ordered Ba<sub>0.5</sub>Ca<sub>0.5</sub>Y<sub>2</sub> (No. 123) / GGA-PBEsol (remark: without LO-TO splitting) / highest optical phonon frequency at Γ 166 cm^-1
Y2PdCuAl4 (Amm2) / HSE06 hybrid DFT (remark: without LO-TO splitting) / highest optical phonon frequency at Γ 355 cm^-1
Ni3Ag (Pm-3m) / HSE06 hybrid DFT (remark: without LO-TO splitting) / highest optical phonon frequency at Γ 262 cm^-1
HfTi<sub>2</sub>Ga (No. 123) / GGA-PBEsol (remark: without LO-TO splitting) / highest optical phonon frequency at Γ 252 cm^-1
LaCu2BiO2Te2 (P4mm) / HSE06 hybrid DFT (remark: without LO-TO splitting) / highest optical phonon frequency at Γ 407 cm^-1
MgAg2SnS4 (P-42m) / PET-OMat-S (machine-learned potential) (remark: without LO-TO splitting) / highest optical phonon frequency at Γ 324 cm^-1
Ba<sub>4</sub>PC (No. 10) / GGA-PBEsol (remark: without LO-TO splitting) / highest optical phonon frequency at Γ 304 cm^-1
Sr<sub>2</sub>Ca<sub>2</sub>AsS<sub>2</sub>Cl (No. 44) / r2SCAN meta-GGA (remark: without LO-TO splitting) / highest optical phonon frequency at Γ 235 cm^-1
RbTaSI<sub>4</sub> (No. 5) / HSE06+D3 (remark: without LO-TO splitting) / highest optical phonon frequency at Γ 472 cm^-1
CdSiF6 (Fm-3m) / DFT-LDA (remark: without LO-TO splitting) / highest optical phonon frequency at Γ 742 cm^-1
CaPdZn6 (P4/mmm) / MACE-MPA-0 (machine-learned potential) (remark: without LO-TO splitting) / highest optical phonon frequency at Γ 178 cm^-1
TaVCu<sub>6</sub>Zn<sub>4</sub> (No. 139), 5 GPa / MACE-MPA-0 (machine-learned potential) (remark: without LO-TO splitting) / highest optical phonon frequency at Γ 226 cm^-1